{"formula": "IrS2Tl", "sg": "R-3m", "xc": "r2SCAN+rVV10", "energy of formation [eV per atom]": -0.44}
{"formula": "BiMnO3", "sg": "P4mm", "xc": "r2SCAN+rVV10", "energy of formation [eV per atom]": -1.69}
{"formula": "BaHfI6", "sg": "P312", "xc": "HSE06+D3", "calculated band gap [eV]": 2.99}
{"formula": "EuIr5P3", "sg": "Cmcm", "xc": "PBE", "largest atomic moment [μB]": 6.66, "magnetisation [T]": 0.00, "size of the spin polarisation at Fermi level [%]": 0.0, "lead of parallel spins over the best other order [meV per magnetic atom]": -7}